Relaxed structures from a DFT study of an O vacancy near the interface of orthorhombic HfO2(100) on amorphous Al2O3

They can include metastable forms and reference structures, such as a clean host or a free molecule. Learned potentials proposed many of the starting structures, and made any amorphous part.

A periodic cell (Al54Hf50O180, charge +1, net moment 1 μB), relaxed in HSE06:
284
Lattice="11.2608 0 0 0.0512 11.2991 0 0 0 24.4026" pbc="T T T"
O 6.162 1.614 0.068
O 3.616 8.15 0.116
O 7.509 8.627 0.102
O 4.498 10.744 0.096
O 1.358 3.389 0.162
O 4.689 4.479 0.232
O 8.63 6.034 0.281
O 10.055 10 0.391
O 9.008 2.145 0.52
O 11.118 6.445 0.512
O 1.825 10.944 0.534
Hf 6.402 11.104 0.932
Hf 4.144 6.372 1.049
Hf 1.917 1.647 1.117
Hf 8.853 4.142 1.08
Hf 11.072 8.289 1.246
Hf 1.084 5.065 1.417
Hf 9.86 0.57 1.546
Hf 5.558 3.072 1.453
Hf 7.533 7.205 1.493
Hf 3.263 9.706 1.459
O 3.782 1.82 1.816
O 8.145 10.879 1.966
O 10.559 4.144 2.133
O 1.562 8.568 2.075
O 6.008 6.082 2.215
O 9.408 7.75 2.448
O 0.431 1.132 2.48
O 2.822 5.628 2.523
O 5.107 10.225 2.469
O 7.361 3.555 2.571
O 6.095 1.275 2.669
O 3.901 7.968 2.7
O 1.608 3.389 2.76
O 10.541 10.171 2.85
O 0.432 6.398 3.111
O 7.091 8.512 3.105
O 2.676 10.9 3.136
O 9.382 1.757 3.201
O 4.873 3.91 3.227
Hf 4.358 0.673 3.695
Hf 8.759 9.619 3.71
Hf 11.104 2.876 3.763
Hf 2.147 7.416 3.772
Hf 6.484 5.112 3.926
Hf 7.563 1.85 4.084
Hf 3.051 4.074 4.111
Hf 9.903 6.34 4.101
Hf 5.317 8.665 4.087
Hf 0.823 10.844 4.096
O 3.173 2.021 4.627
O 9.945 4.318 4.646
O 7.718 11.083 4.627
O 5.394 6.621 4.675
O 0.96 8.813 4.654
O 0.163 1.294 5.106
O 2.412 5.829 5.124
O 9.201 8.087 5.086
O 4.682 10.395 5.111
O 6.926 3.524 5.19
O 5.795 1.308 5.336
O 8.055 5.825 5.285
O 1.303 3.549 5.377
O 3.549 8.123 5.35
O 10.345 10.342 5.413
O 8.821 2.038 5.821
O 4.358 4.315 5.81
O 11.067 6.546 5.805
O 6.606 8.847 5.789
O 2.071 11.056 5.833
Hf 1.941 1.787 6.385
Hf 8.709 4.083 6.392
Hf 4.202 6.367 6.396
Hf 10.97 8.619 6.389
Hf 6.483 10.879 6.38
Hf 9.945 0.617 6.719
Hf 5.472 2.866 6.74
Hf 0.971 5.122 6.731
Hf 7.744 7.406 6.697
Hf 3.251 9.675 6.736
O 6.061 6.236 7.218
O 3.765 1.71 7.286
O 10.535 3.968 7.283
O 1.533 8.551 7.289
O 8.286 10.782 7.299
O 0.468 1.123 7.717
O 7.248 3.41 7.745
O 2.743 5.65 7.698
O 9.508 7.933 7.744
O 5.05 10.176 7.778
O 8.425 5.658 7.93
O 6.125 1.151 8.004
O 1.611 3.387 8.022
O 3.895 7.928 7.965
O 10.62 10.166 8.002
O 0.397 6.269 8.437
O 7.162 8.478 8.434
O 9.379 1.757 8.474
O 4.896 3.969 8.47
O 2.699 10.765 8.493
Hf 4.379 0.58 9.032
Hf 11.069 2.853 9.023
Hf 6.61 5.139 8.98
Hf 2.124 7.364 8.987
Hf 8.828 9.679 9.055
Hf 9.852 6.367 9.336
Hf 0.834 10.774 9.293
Hf 7.58 1.841 9.41
Hf 3.098 3.997 9.357
Hf 5.378 8.546 9.388
O 5.353 6.503 9.799
O 3.184 1.958 9.917
O 0.941 8.767 9.907
O 10.024 4.341 9.97
O 7.689 11.117 9.956
O 2.439 5.727 10.22
O 0.195 1.203 10.277
O 6.984 3.587 10.326
O 9.267 8.096 10.39
O 8.032 5.866 10.5
O 4.727 10.309 10.481
O 3.518 8.039 10.624
O 10.274 10.393 10.598
O 5.718 1.34 10.684
O 1.303 3.473 10.692
O 6.742 8.861 10.987
O 8.843 2.025 11.149
O 4.335 4.232 11.202
O 11.067 6.588 11.164
O 2.093 10.892 11.173
Hf 1.863 1.567 11.497
Hf 8.587 4.146 11.623
Hf 4.083 6.266 11.597
Hf 11.014 8.716 11.626
Hf 6.488 10.822 11.68
Hf 0.795 5.036 11.884
Hf 7.843 7.39 11.935
Hf 3.374 9.515 12.089
Hf 9.962 0.612 12.153
Hf 5.311 2.736 12.196
O 5.881 6.8 12.316
O 10.398 4.093 12.629
O 3.395 1.963 12.726
O 2.364 5.898 12.708
O 8.39 10.634 12.672
O 1.492 8.503 12.758
O 0.39 1.629 12.902
O 7.084 3.386 12.935
O 8.295 5.687 13.061
O 9.644 8.059 13.095
O 5.191 9.782 13.146
O 11.058 10.31 13.083
O 6.096 0.93 13.182
O 3.801 7.691 13.388
O 7.363 8.217 13.811
O 9.384 1.946 13.89
Al 10.919 2.96 13.921
O 1.36 3.855 13.875
Al 5.605 7.764 13.863
O 2.853 10.409 13.872
Al 2.102 7.137 14.015
O 4.405 3.774 14.099
Al 8.642 9.478 14.052
Al 2.879 2.881 14.156
Al 1.184 9.884 14.169
Al 7.879 2.716 14.339
O 0.317 6.34 14.418
Al 7.657 5.729 14.706
Al 10.149 7.333 14.704
Al 6.367 0.341 14.81
O 5.906 6.061 14.766
Al 4.192 9.916 14.979
Al 4.459 5.144 15.168
O 7.753 10.526 15.236
O 2.749 5.792 15.327
O 1.568 8.393 15.26
O 8.048 4.131 15.392
Al 0.967 4.941 15.373
O 9.996 9.025 15.37
O 6.943 1.825 15.485
O 2.342 2.105 15.535
O 5.242 8.495 15.455
O 10.761 3.853 15.556
O 0.767 10.945 15.61
O 8.901 6.572 15.702
O 5.042 11.284 15.78
Al 1.666 0.896 16.487
O 3.214 9.909 16.496
Al 9.331 3.988 16.621
Al 10.971 9.93 16.563
O 4.431 4.858 16.919
Al 2.197 8.605 16.919
Al 8.175 10.271 16.93
Al 6.094 8.114 16.959
Al 7.287 1.99 17.177
O 9.036 2.329 17.237
O 1.155 5.212 17.194
O 7.828 8.597 17.293
Al 2.91 5.635 17.446
O 6.627 6.435 17.395
O 9.774 10.867 17.426
Al 4.327 10.954 17.464
Al 8.529 6.857 17.63
O 7.271 0.3 17.748
O 0.479 1.386 17.726
O 3.079 7.354 17.743
O 2.79 0.641 17.841
O 0.713 9.139 17.789
Al 5.916 4.846 17.881
O 5.322 9.377 17.89
O 6.412 3.197 17.955
O 8.943 5.059 17.965
Al 10.077 1.214 18.149
O 10.284 7.129 18.233
Al 0.209 5.828 18.572
O 5.026 0.242 19.006
Al 1.638 1.08 19.154
O 3.084 5.327 19.27
Al 0.04 8.309 19.284
Al 6.867 0.082 19.459
O 1.203 6.974 19.472
O 5.813 4.952 19.64
Al 4.963 9.216 19.577
O 10.118 2.078 19.735
O 1.644 2.832 19.722
O 7.947 6.781 19.715
Al 3.041 7.223 19.725
O 10.791 4.711 19.756
O 4.956 7.475 19.848
O 3.189 9.177 19.817
Al 8.986 5.117 19.937
O 0.522 11.139 19.966
O 8.692 0.141 20.071
O 9.789 8.857 20.132
Al 3.019 3.867 20.212
O 4.409 2.818 20.256
O 8.069 3.675 20.294
Al 6.268 6.457 20.32
Al 4.426 1.073 20.424
O 6.741 1.611 20.353
Al 0.051 3.17 20.377
Al 6.221 3.367 20.365
O 6.388 9.957 20.352
O 2.742 0.554 20.511
Al 8.533 1.946 20.616
Al 2.037 10.207 20.735
Al 10.2 10.543 20.654
O 0.817 8.904 20.975
Al 8.866 7.656 21.131
O 9.268 5.953 21.569
O 3.026 7.145 21.796
O 2.497 4.263 21.919
O 4.987 0.313 21.96
O 7.721 8.69 22.034
O 0.19 2.71 22.085
O 6.385 6.252 22.06
Al 6.303 10.26 22.095
O 6.119 3.538 22.202
O 8.65 2.046 22.394
O 0.474 6.305 22.434
Al 0.278 8.064 22.404
O 2.757 10.069 22.418
O 10.255 10.507 22.412
Al 2.137 5.869 22.633
O 5.269 8.873 22.552
Al 3.57 8.523 22.789
Al 1.756 2.959 22.891
O 9.828 7.928 22.903
Al 3.63 0.145 23.096
Al 6.553 7.761 23.091
Al 7.139 2.492 23.253
Al 10.045 5.963 23.277
O 2.715 1.601 23.409
Al 10.128 2.416 23.383
Al 6.009 4.973 23.36
Al 8.826 9.534 23.386
O 7.392 10.82 23.411
O 10.005 4.179 23.739
O 0.82 8.872 23.843
Al 0.275 10.612 23.799
O 11.114 1.062 24.202
O 5.897 6.664 24.32
O 7.094 3.925 24.38
O 2.449 5.814 24.363

A periodic cell (Al54Hf50O180), relaxed in HSE06:
284
Lattice="11.2608 0 0 0.0512 11.2991 0 0 0 24.4026" pbc="T T T"
O 7.087 3.952 0.033
O 6.17 1.609 0.089
O 3.608 8.153 0.114
O 7.527 8.632 0.101
O 4.493 10.74 0.092
O 1.37 3.396 0.163
O 4.676 4.476 0.234
O 8.612 6.079 0.21
O 10.049 10.029 0.383
O 8.963 2.173 0.514
O 11.104 6.462 0.514
O 1.819 10.956 0.528
Hf 6.395 11.092 0.938
Hf 1.906 1.657 1.124
Hf 8.828 4.238 1.141
Hf 4.135 6.371 1.051
Hf 11.061 8.314 1.234
Hf 1.07 5.07 1.416
Hf 9.837 0.607 1.545
Hf 5.537 3.063 1.47
Hf 7.526 7.173 1.526
Hf 3.251 9.704 1.459
O 3.773 1.808 1.818
O 8.14 10.889 1.965
O 10.582 4.092 2.108
O 1.548 8.569 2.071
O 5.936 6.118 2.22
O 9.415 7.819 2.43
O 0.425 1.141 2.482
O 2.804 5.631 2.516
O 5.091 10.208 2.463
O 7.341 3.485 2.571
O 6.072 1.246 2.681
O 3.873 7.968 2.709
O 1.622 3.385 2.759
O 10.542 10.197 2.842
O 0.402 6.386 3.106
O 7.083 8.518 3.104
O 2.662 10.894 3.134
O 9.376 1.749 3.217
O 4.883 3.919 3.227
Hf 4.348 0.651 3.699
Hf 8.765 9.623 3.695
Hf 11.107 2.881 3.763
Hf 2.12 7.4 3.765
Hf 6.614 5.135 3.856
Hf 9.813 6.335 4.02
Hf 7.546 1.849 4.082
Hf 3.071 4.068 4.1
Hf 5.314 8.627 4.087
Hf 0.813 10.846 4.093
O 3.166 2.009 4.623
O 9.928 4.296 4.636
O 7.706 11.074 4.627
O 5.431 6.593 4.692
O 0.959 8.814 4.65
O 0.154 1.287 5.113
O 2.411 5.818 5.112
O 9.18 8.079 5.067
O 4.679 10.373 5.107
O 6.916 3.536 5.187
O 5.785 1.302 5.34
O 8.068 5.815 5.329
O 1.294 3.543 5.372
O 3.547 8.099 5.353
O 10.334 10.328 5.407
O 8.8 2.023 5.832
O 4.305 4.282 5.846
O 11.05 6.535 5.802
O 6.596 8.836 5.802
O 2.073 11.051 5.835
Hf 1.941 1.788 6.378
Hf 8.711 4.073 6.387
Hf 4.21 6.341 6.38
Hf 10.963 8.584 6.365
Hf 6.481 10.868 6.37
Hf 9.943 0.606 6.711
Hf 5.472 2.865 6.731
Hf 0.957 5.129 6.705
Hf 7.736 7.395 6.695
Hf 3.246 9.66 6.726
O 6.056 6.228 7.238
O 3.764 1.697 7.287
O 10.534 3.96 7.285
O 1.525 8.54 7.284
O 8.281 10.773 7.3
O 0.466 1.115 7.716
O 2.73 5.651 7.694
O 9.499 7.927 7.74
O 7.247 3.403 7.752
O 5.045 10.168 7.776
O 8.422 5.649 7.948
O 6.125 1.143 8.003
O 1.611 3.375 8.017
O 3.893 7.919 7.967
O 10.616 10.158 7.999
O 0.39 6.261 8.441
O 7.159 8.472 8.444
O 9.379 1.747 8.477
O 4.897 3.961 8.479
O 2.696 10.751 8.493
Hf 4.375 0.573 9.019
Hf 11.07 2.846 9.014
Hf 6.607 5.132 8.983
Hf 2.122 7.355 8.975
Hf 8.827 9.671 9.045
Hf 3.091 3.995 9.342
Hf 9.848 6.361 9.33
Hf 0.829 10.766 9.282
Hf 7.577 1.837 9.402
Hf 5.371 8.539 9.381
O 5.351 6.498 9.809
O 3.186 1.954 9.914
O 0.939 8.761 9.906
O 10.025 4.334 9.973
O 7.691 11.111 9.955
O 2.438 5.721 10.219
O 0.194 1.194 10.278
O 6.978 3.576 10.337
O 9.265 8.089 10.39
O 8.03 5.857 10.508
O 4.727 10.303 10.482
O 3.514 8.034 10.627
O 10.274 10.386 10.597
O 5.717 1.332 10.678
O 1.303 3.467 10.685
O 6.735 8.853 10.995
O 8.843 2.02 11.15
O 4.332 4.229 11.206
O 11.066 6.584 11.168
O 2.096 10.885 11.175
Hf 1.87 1.562 11.488
Hf 8.592 4.14 11.621
Hf 4.084 6.261 11.596
Hf 11.015 8.71 11.62
Hf 6.491 10.816 11.672
Hf 0.798 5.032 11.874
Hf 7.841 7.384 11.934
Hf 9.971 0.609 12.141
Hf 3.378 9.511 12.086
Hf 5.32 2.733 12.18
O 5.882 6.789 12.325
O 10.404 4.091 12.629
O 3.401 1.964 12.721
O 2.36 5.899 12.706
O 8.393 10.632 12.668
O 1.492 8.501 12.76
O 0.398 1.627 12.898
O 7.088 3.383 12.937
O 8.301 5.683 13.065
O 9.644 8.056 13.095
O 11.059 10.307 13.081
O 6.097 0.925 13.173
O 5.193 9.779 13.155
O 3.803 7.688 13.392
O 7.364 8.214 13.811
O 9.395 1.942 13.887
Al 10.928 2.956 13.918
O 1.365 3.856 13.873
Al 5.607 7.759 13.866
O 2.854 10.407 13.871
Al 2.103 7.136 14.015
Al 8.646 9.474 14.045
O 4.406 3.771 14.107
Al 2.883 2.878 14.151
Al 1.186 9.881 14.164
Al 7.892 2.712 14.333
O 0.317 6.341 14.427
Al 7.661 5.719 14.709
Al 10.145 7.329 14.704
Al 6.372 0.333 14.799
O 5.911 6.055 14.775
Al 4.197 9.916 14.975
Al 4.462 5.139 15.175
O 7.755 10.517 15.231
O 2.751 5.791 15.328
O 1.575 8.394 15.262
O 8.065 4.123 15.39
Al 0.972 4.939 15.372
O 10 9.021 15.369
O 6.961 1.811 15.471
O 2.335 2.102 15.528
O 5.244 8.491 15.46
O 10.771 3.846 15.559
O 0.768 10.943 15.606
O 8.897 6.572 15.705
O 5.048 11.285 15.774
Al 1.658 0.899 16.485
O 3.221 9.912 16.496
Al 9.34 3.977 16.628
Al 10.974 9.927 16.56
O 4.428 4.862 16.928
Al 2.204 8.609 16.919
Al 8.178 10.267 16.926
Al 6.093 8.113 16.965
Al 7.296 1.986 17.163
O 9.044 2.32 17.25
O 1.158 5.215 17.196
O 7.827 8.595 17.294
O 6.625 6.434 17.405
O 9.776 10.859 17.423
Al 2.91 5.641 17.452
Al 4.331 10.963 17.462
Al 8.528 6.856 17.637
O 7.271 0.297 17.735
O 0.472 1.383 17.729
O 3.086 7.359 17.743
O 2.788 0.648 17.834
O 0.72 9.143 17.787
O 6.419 3.206 17.902
Al 5.915 4.844 17.892
O 5.326 9.385 17.894
O 8.96 5.061 17.965
Al 10.071 1.198 18.18
O 10.287 7.138 18.23
Al 0.209 5.835 18.569
O 5.034 0.277 18.992
Al 1.639 1.088 19.15
O 3.092 5.332 19.275
Al 0.044 8.317 19.283
Al 6.868 0.102 19.449
O 1.208 6.98 19.465
Al 4.974 9.209 19.581
O 10.135 2.098 19.748
O 1.655 2.84 19.724
O 5.826 4.939 19.655
O 7.952 6.787 19.709
Al 3.045 7.226 19.734
O 10.802 4.723 19.759
O 4.968 7.469 19.847
O 3.2 9.179 19.815
Al 8.997 5.127 19.942
O 8.716 0.164 20.031
O 0.526 11.147 19.958
O 9.791 8.871 20.123
Al 3.029 3.874 20.222
O 4.421 2.828 20.296
O 8.078 3.688 20.3
Al 6.279 6.452 20.33
O 6.39 9.976 20.342
Al 4.43 1.078 20.427
O 6.758 1.623 20.352
Al 0.066 3.186 20.391
Al 6.235 3.375 20.435
O 2.747 0.556 20.498
Al 8.548 1.963 20.625
Al 2.046 10.212 20.732
Al 10.207 10.554 20.652
O 0.821 8.912 20.964
Al 8.872 7.672 21.134
O 9.277 5.968 21.561
O 3.027 7.152 21.789
O 2.5 4.278 21.919
O 4.985 0.307 21.954
O 7.715 8.701 22.023
O 0.198 2.743 22.099
O 6.398 6.249 22.067
Al 6.307 10.258 22.094
O 6.17 3.526 22.253
O 8.68 2.06 22.397
O 0.47 6.326 22.43
Al 0.278 8.082 22.4
O 2.767 10.071 22.409
O 10.259 10.532 22.404
O 5.278 8.867 22.548
Al 2.129 5.883 22.633
Al 3.58 8.526 22.79
Al 1.768 2.973 22.898
O 9.828 7.956 22.882
Al 3.632 0.149 23.097
Al 6.573 7.762 23.109
Al 7.216 2.5 23.343
Al 10.029 5.981 23.285
O 2.718 1.606 23.398
Al 10.132 2.461 23.412
Al 6.017 4.977 23.386
Al 8.814 9.542 23.397
O 7.392 10.831 23.402
O 10.002 4.211 23.77
O 0.814 8.898 23.832
Al 0.263 10.64 23.8
O 11.108 1.094 24.214
O 5.886 6.665 24.318
O 2.432 5.82 24.358

A periodic cell (Al54Hf50O180, charge -1, net moment 1 μB), relaxed in HSE06:
284
Lattice="11.2608 0 0 0.0512 11.2991 0 0 0 24.4026" pbc="T T T"
O 6.18 1.589 0.117
O 7.082 3.952 0.091
O 8.578 6.105 0.11
O 3.607 8.154 0.121
O 7.507 8.647 0.131
O 4.496 10.723 0.083
O 1.393 3.4 0.166
O 4.666 4.454 0.239
O 10.049 10.036 0.383
O 8.905 2.16 0.453
O 11.078 6.455 0.504
O 1.82 10.966 0.522
Hf 6.397 11.063 0.944
Hf 1.907 1.663 1.135
Hf 8.842 4.3 1.122
Hf 4.146 6.363 1.056
Hf 11.057 8.307 1.235
Hf 1.063 5.075 1.422
Hf 9.826 0.629 1.544
Hf 5.551 3.063 1.488
Hf 3.243 9.707 1.461
Hf 7.568 7.13 1.591
O 3.772 1.797 1.828
O 8.143 10.918 1.962
O 10.604 4.016 2.058
O 1.538 8.583 2.07
O 5.912 6.123 2.224
O 9.41 7.859 2.422
O 0.425 1.147 2.484
O 2.795 5.636 2.521
O 5.059 10.229 2.461
O 7.354 3.489 2.599
O 6.07 1.248 2.702
O 3.856 7.976 2.721
O 1.63 3.389 2.765
O 10.532 10.222 2.841
O 0.378 6.398 3.075
O 7.053 8.623 3.086
O 2.647 10.903 3.136
O 9.371 1.749 3.216
O 4.876 3.926 3.226
Hf 4.339 0.657 3.696
Hf 8.745 9.641 3.688
Hf 11.1 2.888 3.756
Hf 6.657 5.173 3.85
Hf 2.093 7.395 3.758
Hf 9.718 6.332 3.987
Hf 7.538 1.877 4.086
Hf 3.076 4.075 4.097
Hf 5.31 8.63 4.081
Hf 0.802 10.855 4.09
O 3.159 2.016 4.631
O 9.898 4.282 4.618
O 0.953 8.824 4.649
O 7.706 11.093 4.642
O 5.441 6.607 4.71
O 0.149 1.294 5.116
O 2.41 5.824 5.112
O 9.146 8.101 5.074
O 4.675 10.379 5.109
O 6.911 3.553 5.21
O 5.776 1.314 5.348
O 1.283 3.553 5.375
O 8.083 5.795 5.385
O 3.533 8.102 5.364
O 10.336 10.334 5.415
O 8.796 2.023 5.843
O 11.05 6.546 5.797
O 6.58 8.844 5.818
O 2.07 11.06 5.841
O 4.294 4.287 5.86
Hf 10.954 8.575 6.349
Hf 1.938 1.798 6.373
Hf 8.713 4.066 6.4
Hf 4.209 6.349 6.375
Hf 6.479 10.876 6.365
Hf 9.941 0.606 6.709
Hf 5.473 2.878 6.728
Hf 0.95 5.147 6.69
Hf 7.73 7.403 6.691
Hf 3.241 9.664 6.719
O 3.76 1.704 7.293
O 10.538 3.971 7.291
O 6.049 6.234 7.255
O 1.515 8.548 7.289
O 8.276 10.778 7.308
O 0.462 1.121 7.721
O 2.723 5.661 7.696
O 9.493 7.931 7.745
O 7.246 3.406 7.772
O 5.039 10.176 7.781
O 6.124 1.15 8.007
O 1.613 3.378 8.02
O 8.416 5.652 7.973
O 3.889 7.927 7.975
O 10.61 10.164 8.007
O 0.386 6.267 8.448
O 9.378 1.758 8.485
O 4.895 3.968 8.489
O 7.157 8.478 8.455
O 2.693 10.756 8.5
Hf 4.372 0.579 9.012
Hf 11.072 2.852 9.011
Hf 6.603 5.139 8.99
Hf 2.116 7.361 8.972
Hf 8.825 9.675 9.042
Hf 3.086 4.004 9.336
Hf 9.843 6.367 9.329
Hf 0.825 10.77 9.278
Hf 7.573 1.845 9.402
Hf 5.366 8.547 9.379
O 5.349 6.507 9.822
O 3.188 1.962 9.918
O 0.938 8.766 9.912
O 10.027 4.338 9.983
O 7.692 11.116 9.96
O 2.437 5.727 10.223
O 0.195 1.198 10.284
O 6.971 3.579 10.355
O 9.262 8.094 10.396
O 8.028 5.858 10.522
O 4.727 10.309 10.488
O 3.511 8.041 10.635
O 10.274 10.389 10.601
O 5.717 1.336 10.679
O 1.303 3.471 10.686
O 6.729 8.854 11.007
O 8.843 2.025 11.159
O 4.33 4.236 11.217
O 11.065 6.59 11.177
O 2.099 10.889 11.182
Hf 1.877 1.566 11.486
Hf 8.596 4.144 11.626
Hf 4.083 6.268 11.598
Hf 11.015 8.714 11.621
Hf 6.494 10.82 11.67
Hf 0.799 5.036 11.873
Hf 7.839 7.386 11.938
Hf 9.978 0.613 12.137
Hf 3.382 9.519 12.088
Hf 5.329 2.74 12.174
O 5.883 6.783 12.336
O 10.408 4.094 12.639
O 3.406 1.968 12.723
O 2.357 5.907 12.709
O 8.397 10.636 12.668
O 1.492 8.505 12.767
O 0.407 1.63 12.899
O 7.092 3.388 12.948
O 8.307 5.685 13.076
O 9.643 8.057 13.096
O 11.059 10.309 13.085
O 6.1 0.929 13.17
O 5.194 9.787 13.168
O 3.807 7.691 13.397
O 7.363 8.219 13.812
O 9.408 1.94 13.89
Al 10.938 2.956 13.923
O 1.371 3.86 13.876
Al 5.611 7.755 13.875
O 2.856 10.409 13.877
Al 2.107 7.139 14.019
Al 8.65 9.475 14.04
O 4.409 3.766 14.122
Al 2.885 2.875 14.156
Al 1.188 9.881 14.165
Al 7.905 2.709 14.333
O 0.317 6.343 14.438
Al 7.668 5.706 14.72
Al 10.14 7.324 14.704
Al 6.376 0.328 14.792
O 5.918 6.049 14.787
Al 4.201 9.917 14.977
Al 4.465 5.136 15.186
O 7.756 10.509 15.226
O 2.757 5.795 15.329
O 1.584 8.395 15.267
O 8.09 4.112 15.398
Al 0.979 4.94 15.377
O 10.005 9.016 15.366
O 6.98 1.8 15.464
O 2.318 2.102 15.529
O 5.244 8.487 15.468
O 10.784 3.837 15.571
O 0.77 10.942 15.607
O 8.893 6.575 15.71
O 5.052 11.288 15.774
Al 1.642 0.902 16.495
O 3.229 9.917 16.501
Al 9.356 3.951 16.649
Al 10.976 9.923 16.558
O 4.426 4.864 16.939
Al 2.213 8.614 16.924
Al 8.177 10.259 16.92
Al 6.09 8.108 16.975
Al 7.306 1.979 17.156
O 1.167 5.222 17.199
O 9.052 2.301 17.284
O 7.824 8.59 17.293
O 6.624 6.428 17.416
O 9.773 10.842 17.414
Al 2.917 5.648 17.463
Al 4.336 10.971 17.465
Al 8.529 6.856 17.644
O 7.261 0.288 17.718
O 0.456 1.362 17.747
O 3.102 7.366 17.745
O 2.791 0.659 17.832
O 0.728 9.148 17.787
O 6.425 3.212 17.858
Al 5.914 4.838 17.907
O 5.331 9.39 17.9
O 8.983 5.062 17.967
Al 10.053 1.157 18.245
O 10.292 7.148 18.233
Al 0.217 5.849 18.567
O 5.041 0.292 18.994
Al 1.643 1.097 19.152
O 3.107 5.34 19.283
Al 0.05 8.327 19.285
Al 6.876 0.117 19.435
O 1.222 6.994 19.457
Al 4.996 9.209 19.59
O 1.685 2.853 19.718
O 5.838 4.924 19.673
O 7.959 6.795 19.699
Al 3.059 7.233 19.746
O 10.171 2.136 19.768
O 10.827 4.742 19.764
O 4.986 7.468 19.849
O 3.219 9.184 19.818
O 8.781 0.203 19.938
Al 9.018 5.14 19.939
O 0.538 11.153 19.958
O 9.793 8.889 20.119
Al 3.056 3.883 20.233
O 6.795 1.63 20.341
O 4.445 2.831 20.337
O 8.093 3.708 20.301
Al 6.293 6.445 20.342
O 6.423 9.987 20.334
Al 4.436 1.079 20.437
Al 0.103 3.213 20.403
O 2.753 0.561 20.496
Al 6.261 3.377 20.502
Al 8.578 1.993 20.617
Al 2.06 10.215 20.736
Al 10.227 10.563 20.655
O 0.826 8.921 20.959
Al 8.878 7.689 21.134
O 9.3 5.989 21.539
O 3.035 7.16 21.787
O 4.994 0.289 21.945
O 2.521 4.293 21.922
O 7.716 8.7 22.032
O 0.238 2.756 22.104
O 6.427 6.234 22.071
Al 6.323 10.243 22.095
O 6.241 3.497 22.305
O 8.724 2.054 22.376
O 0.478 6.341 22.423
Al 0.285 8.095 22.401
O 2.78 10.068 22.406
O 10.271 10.553 22.402
O 5.295 8.85 22.542
Al 2.134 5.896 22.64
Al 3.598 8.527 22.801
Al 1.804 2.984 22.909
O 9.835 7.977 22.866
Al 3.645 0.146 23.099
Al 6.593 7.745 23.143
Al 10.02 5.995 23.271
O 2.741 1.607 23.394
Al 7.318 2.468 23.441
Al 10.158 2.471 23.4
Al 6.036 4.961 23.41
Al 8.802 9.537 23.422
O 7.405 10.84 23.392
O 10.01 4.22 23.747
O 0.816 8.907 23.834
Al 0.26 10.65 23.81
O 11.111 1.112 24.225
O 5.858 6.638 24.305
O 2.422 5.827 24.363
